First-principles data

At the DFT-r2SCAN level, Sc6Si2Bi (Immm) shows a states at the Fermi level of 0.67 per eV per atom.
At the DFT-r2SCAN level, half-Heusler MnIrSb (F-43m, cubic) shows a states at the Fermi level of 0.52 per eV per atom.
According to DFT-r2SCAN, Ti4Pt2In5 (P2/m, monoclinic) has a states at the Fermi level of 0.35 per eV per atom.
According to DFT-r2SCAN, ScRhIr6 (Fm-3m, cubic) has a states at the Fermi level of 0.65 per eV per atom.
According to DFT-r2SCAN, La2MgAu3Zn4 (P-4m2) has a states at the Fermi level of 0.59 per eV per atom.
According to DFT-r2SCAN, TiTa4W (C2/m) has a states at the Fermi level of 1.13 per eV per atom.
According to r2SCAN+U, Sr7CaMn4Fe4O24 (R3m, rhombohedral) has a states at the Fermi level of 0.19 per eV per atom.
According to DFT-r2SCAN, CaNiGe (I41md) has a states at the Fermi level of 0.51 per eV per atom.
At the DFT-r2SCAN level, Sr2InSn (P4/mmm, tetragonal) shows a states at the Fermi level of 0.44 per eV per atom.
At the DFT-r2SCAN level, IrPt (R-3m, rhombohedral) shows a states at the Fermi level of 1.24 per eV per atom.
According to DFT-r2SCAN, Bi6O8F (R-3, rhombohedral) has a states at the Fermi level of 0.24 per eV per atom.
According to DFT-r2SCAN, Ta4Rh2N (Fd-3m, cubic) has a states at the Fermi level of 0.62 per eV per atom.
According to DFT-r2SCAN, Nb5Pd4Au (P4/mmm, tetragonal) has a states at the Fermi level of 0.72 per eV per atom.
At the DFT-r2SCAN level, CrU2S6 (P21/c, monoclinic) shows a states at the Fermi level of 0.39 per eV per atom.
According to r2SCAN+rVV10, BaAgTe2Se4 (I-42m) has a states at the Fermi level of 0.41 per eV per atom.
At the r2SCAN+rVV10 level, La4InBiO (Cmcm, orthorhombic) shows a states at the Fermi level of 0.70 per eV per atom.
According to DFT-r2SCAN, Ti2ZnIn (I4/mmm) has a states at the Fermi level of 0.27 per eV per atom.
At the DFT-r2SCAN level, MgRhAgIn (F-43m) shows a states at the Fermi level of 0.42 per eV per atom.
According to DFT-r2SCAN, SrLa2Ru (R3m, rhombohedral) has a states at the Fermi level of 0.50 per eV per atom.
According to DFT-r2SCAN, ZrTa2N (P4/nmm, tetragonal) has a states at the Fermi level of 0.62 per eV per atom.
According to DFT-r2SCAN, Gd3CuAl3Ge2 (P-62m, hexagonal) has a states at the Fermi level of 0.39 per eV per atom.
According to DFT-r2SCAN, MoFe2B4 (Immm, orthorhombic) has a states at the Fermi level of 0.31 per eV per atom.
According to r2SCAN+U, Ag3Ni2RhO6 (C2/m, monoclinic) has a states at the Fermi level of 0.34 per eV per atom.
According to DFT-r2SCAN, ZnGa3 (Pm-3m, cubic) has a states at the Fermi level of 0.30 per eV per atom.
According to DFT-r2SCAN, Zr2FeGa8 (P4/mmm, tetragonal) has a states at the Fermi level of 0.46 per eV per atom.
At the DFT-r2SCAN level, Zr3Ni2In3 (P-62m) shows a states at the Fermi level of 0.65 per eV per atom.
At the DFT-r2SCAN level, Sc3Cu (Cmcm) shows a states at the Fermi level of 0.86 per eV per atom.
At the DFT-r2SCAN level, Lu2Co17 (P63/mmc) shows a states at the Fermi level of 0.86 per eV per atom.
At the DFT-r2SCAN level, ZnGaSn (F-43m, cubic) shows a states at the Fermi level of 0.36 per eV per atom.
At the DFT-r2SCAN level, BaYIn2 (P4/mmm, tetragonal) shows a states at the Fermi level of 0.62 per eV per atom.
According to DFT-r2SCAN, LaPd2Ag (R-3m) has a states at the Fermi level of 0.43 per eV per atom.
According to DFT-r2SCAN, SrAg3Au9 (C2/m, monoclinic) has a states at the Fermi level of 0.22 per eV per atom.